{"formula": "As-doped Cu Σ5 (310)[001] symmetric tilt grain boundary (fcc)", "case": "Cu substitutional site, 2.7 Å off the boundary plane, 1 solute/0.81 nm²", "xc": "r2SCAN", "remark": "this method missed its lab check", "solute segregation energy, referenced to a substitutional site in bulk Cu (negative values favour segregation) [eV]": -0.16}
{"formula": "interfacial Sb in the Cu(111)/Ti-TiN(111) coincidence interface (Ti-terminated TiN)", "case": "solute on an Cu site, 1.1 Å from the interface, 0.66 nm²/solute, 4:3 matched surface cells, rotated 30°, TiN strained by -2.4%/-2.4%", "xc": "r2SCAN", "remark": "not checked against measurements; an idealized interface, with no sites tried inside the TiN", "solute segregation energy, referenced to a substitutional site in bulk Cu (negative values favour segregation) [eV]": -0.52}
{"formula": "rhenium at the coincidence-lattice interface of copper (111) with the tantalum-terminated (0001) face of WC-type TaN", "case": "solute coverage 1 atom per 0.66 nm², 4:3 coincidence cell, 30° rotation, TaN strained -0.6% and -0.6%", "xc": "r2SCAN", "remark": "not checked against measurements; an idealized interface, with no sites tried inside the TaN", "minimum segregation energy over all sites, relative to a substitutional site in bulk Cu (negative if bound) [eV]": -1.37}